vanadium on W's site in free-standing monolayer WS2 (2H) under 2% biaxial compression; HSE06; preferred charge state when the Fermi level lies at the middle of the band gap: -1 e; maximum stable charge state: 0.00 e; most negative thermodynamically stable charge: -1 e
gas-phase dissociation ZrCl(NMe2)2⁻ → Zr(NMe2)2 + Cl⁻; ωB97M-V//ωB97X-D3(BJ) (remark: not checked against measurements; a ground state's spin is unsure; spin-contaminated); D(0 K): 2.27 eV
the gas-phase ion-pair formation e⁻ + GaCl2(PH3) → GaCl2⁻ + PH3⁺ + e⁻; PBE0-D3(BJ)//ωB97X-D3(BJ) (remark: not checked against measurements); thermodynamic energy threshold E_thr at 0 K: 7.25 eV
pristine RuAl (110) facet, surface Al atom (bonded to 6 Ru and Al, and to O of the adsorbate; 0.1 Å above the adsorbate-free surface's top heavy atom; one of 2 alike) beside intact adsorbed Si(OEt)4, at a coverage of 1.00/nm²; r²SCAN on r²SCAN+rVV10 geometries (remark: at best metastable, as a reacted form is lower); Bader charge on Al in the ground state: 1.99 e; QTAIM charge of Al in the presence of the core hole, including the hole's charge: 0.78 e